sandwich of non-crystalline ZrO2 between TiN(001) slabs (oxygen content raised by 5.2 atoms per nm²), O atom (bonded to 2 Ti at 1.90 to 2.03 Å and 1 Zr at 2.11 Å; 1.8 Å into the amorphous ZrO2 from the electrode's outer plane) in a stack
functional: r²SCAN
remark: one small model of the interface
oxygen net charge from Bader partitioning of the ground-state density: -1.17 e
electron gain Δn at the core-hole site (bands within ~1 eV of EF): -0.01

electron-induced heterolytic cleavage of gas-phase CuI into the Cu cation and the I anion
functional: CCSD(T)//ωB97X-D3(BJ)
remark: not checked against measurements
0 K thermochemical limit for the reaction: 7.59 eV

Ga2O3 in the amorphous phase, O atom (of those within 4 Å) whose 1s level changes most at an O vacancy (charge +2)
functional: LAK ΔSCF on r2SCAN geometries
remark: not checked against measurements; a learned potential made the glass; some sites aren't minima in HSE06; some sites include a lasting rearrangement of the glass
O 1s XPS BE shift variability between sites (1 SD, n = 16): 0.26 eV

bilayer van der Waals heterostructure of PtSe2 on GaSe with parallel AbbA CaB stacking, atomic planes listed from the bottom, A/B/C for anions, layers strained to share one in-plane unit cell
functional: HSE06 on r2SCAN+rVV10 geometries
remark: not checked against measurements
valence band maximum with respect to the top-side vacuum level, at 0.21 of the Γ→K distance: -5.918 eV
VBM weight on layer 1 from the bottom: 46 %
VBM weight on layer 2 from the bottom: 54 %
conduction band minimum (CBM) relative to the top-side vacuum level, at 0.48 of the way from Γ to M: -4.178 eV
projected weight of the lowest-energy conduction band state on layer 1 from the bottom: 4 %
projected weight of the lowest-energy conduction band state on layer 2 from the bottom: 96 %

amorphous HfO2 film surface with an areal OH density of 6.7/nm², reaction O-H* + HfCp2Cl2 → O-Hf(C5H5)Cl2* + CpH (HfCp2Cl2 = dichlorobis(cyclopentadienyl)hafnium) at a full inhibitor layer of bis(dimethylamino)dimethylsilane (bound by SiMe2(NMe2)2 + H* → SiC4H12N* + C2H7N; 1.7 per nm²), 1.19 nm² supercell, gas pressure 10 Pa
functional: transition-state theory on HSE06-D3(BJ)//r2SCAN+rVV10
remark: not checked against measurements; from a constrained structure, not a true saddle; includes a rearrangement of the surface; one patch of a glass that a learned potential made; with estimated vibrations
log10 of the net rate per site in s⁻¹ at 150 °C, for this reaction in the absence of competing ones: -24.5
log10 of the net rate per site in s⁻¹ at 250 °C, for this reaction in the absence of competing ones: -20.2
log10 of the net rate per site in s⁻¹ at 350 °C, for this reaction in the absence of competing ones: -17.3

reaction [Si(C3H3O4)(OH)3(H2O)](aq) ⇌ [Si(C3H2O4)(OH)3]⁻(aq) + H2O + H⁺(aq), ligand, in any protonation state: malonate
functional: r2SCAN-D4/SMD//B3LYP-D4 with 12 explicit outer waters
remark: the same calculation in ωB97M-V/SMD missed its lab check; the method's mean absolute error on like measurements is 2.6 log units
pKa value at 25 °C: -1.2

cleavage of the bond to H in SiH3N(C(CH3)(NCH(CH3)2))(CH(CH3)2)* yielding SiH2N(C(CH3)(NCH(CH3)2))(CH(CH3)2)* and one H adatom on the Ni-terminated δ-Ni2Si(100) slab (bulk axes b < a < c)
functional: r2SCAN+rVV10//rev-vdW-DF2
remark: not checked against measurements
ΔE_rxn (species adsorbed separately): -0.49 eV

a-In–Ga–Zn–O with cation ratio In:Ga:Zn = 1:1:4, O atom (neighbours Zn at 1.93 Å (which has 4 O), Zn at 1.97 Å (4 O), In at 2.04 Å (5 O); 2.77 Å from the defect) at interstitial H (charge -1; as H on metal; nearest metals Zn at 1.6 Å, Zn at 2.0 Å, Zn at 2.5 Å, Zn at 2.7 Å and Zn at 3.1 Å)
functional: LAK ΔSCF on r2SCAN geometries
remark: not checked against measurements; a learned potential made the glass; usually not the lowest form at this charge; without the cell's charged background, about 0.2 eV higher per unit of positive charge
O 1s core-level shift (CLS) from the mean O binding energy in the pristine film: -0.81 eV

amorphous In-Ga-Zn oxide (In:Ga:Zn = 2:2:1), In atom (bonded to 5 O at 2.04 to 2.47 Å), defect-free, quenched sample 4
functional: HSE06 on r2SCAN geometries
remark: such values missed their lab check, which had only other elements; a learned potential made the glass
¹¹⁵In quadrupole coupling C_Q (eQV_zz/h): -181 MHz

amorphous InGaZnO4 cooled from the melt at 3 K/ps, O atom (bonded to 1 In and 2 Ga; 2.77 Å from the defect) at an O vacancy holding two H (charge +2; as one H on metal and a hydroxyl; the missing O was bonded to 1 In, 1 Ga and 2 Zn; nearest metals Ga at 1.9 Å, Zn at 2.1 Å, Zn at 2.5 Å, In at 2.6 Å and Ga at 3.5 Å)
functional: r²SCAN
remark: such values missed their lab check; a learned potential made the glass; includes a lasting rearrangement of the glass
electric quadrupole coupling constant C_Q of the O-17 nucleus: 4.94 MHz
EFG asymmetry parameter η: 0.78

the first intermediate in the aqueous cleavage of the Sn-O bond of Sn(OH)3-OSn(OH)3 (a cluster model of SnO2) by H2SO4, 3 further explicit waters, etchant at 1 mol/L, its parts already together, a path on which the metal first binds the new group; at this point: with the bond whole and a new group other than water on the metal
functional: B3LYP-D4/C-PCM
Sn–O distance to the leaving group: 2.126 Å

ionizing electron–MoO2(NH2)2 collision in the gas phase that yields the MoO2(NH2) cation, a neutral NH2 fragment and 2 free electrons
functional: PBE0-D3(BJ)//ωB97X-D3(BJ)
remark: not checked against measurements
0 K thermochemical limit for the reaction: 12.26 eV

a-In–Ga–Zn–O with cation ratio In:Ga:Zn = 3:1:2, Zn atom (neighbours O at 1.91, 1.93, 1.98 and 1.99 Å; nearest metal In at 3.00 Å), quenched structure 2, no defects
functional: r2SCAN ΔSCF
remark: not checked against measurements; a learned potential made the glass
Zn 2p core-level shift (CLS) from the mean Zn binding energy in the pristine film: -0.09 eV

amorphous indium gallium oxide with an atomic In:Ga ratio of 3:1, O atom (bonded to 2 In and 1 Ga; 3.43 Å from the defect) at interstitial H (charge -1; as a hydroxyl; nearest metals In at 2.6 Å, Ga at 2.8 Å, Ga at 2.8 Å, In at 2.9 Å and Ga at 3.0 Å)
functional: r²SCAN
remark: not checked against measurements; a learned potential made the glass; it may ionize in a larger cell; metals trap two of the electrons, and in HSE06 such forms are almost never as stable as charge +1; without the cell's charged background, about 0.2 eV higher per unit of positive charge; with the core hole its sign may differ
initial-state contribution to the O 1s binding energy shift from the average over O atoms in the defect-free film: -0.10 eV
initial-state contribution to the O 1s binding energy shift, referenced to the same atom with no defect present: -0.17 eV

isolated neutral Xe–Bi diatomic system, energies in the center-of-mass system, collision at zero impact parameter, lowest state found
functional: scalar-relativistic CCSD(T)
remark: not checked against measurements; lacks spin-orbit coupling, which matters here
minimum interatomic separation R_min in a collision at 1 eV: 2.979 Å
minimum interatomic separation R_min in a collision at 3 eV: 2.468 Å
minimum interatomic separation R_min in a collision at 10 eV: 2.050 Å
minimum interatomic separation R_min in a collision at 30 eV: 1.712 Å
minimum interatomic separation R_min in a collision at 100 eV: 1.358 Å

a-In–Ga–Zn–O with cation ratio In:Ga:Zn = 1:4:1, Ga atom (bonded to 4 O; 3.69 Å from the defect) at interstitial H (charge -1; as H on metal; nearest metals Zn at 1.6 Å, Ga at 1.8 Å, Ga at 2.7 Å, Ga at 3.4 Å and Ga at 3.4 Å)
functional: HSE06 on r2SCAN geometries
remark: such values missed their lab check; a learned potential made the glass; usually not the lowest form at this charge
quadrupole interaction constant C_Q of the ⁷¹Ga nucleus: -12.9 MHz